DFT results

Q: What does r²SCAN give for an interstitially incorporated O₂ molecule in amorphous InGaZnO₄ prepared by melt quenching at 270 K/ps (charge -1, as a superoxide ion, with O bonded to In at 2.22 Å, In at 2.33 Å, and O bonded to Zn at 2.09 Å) (remark: a learned potential made the glass)?
A: The oxygen–oxygen bond length is 1.320 Å, the highest harmonic wavenumber of the defect with the host atoms frozen is 1152 1/cm and the avg. Bader charge per atom of that O is -0.39 e.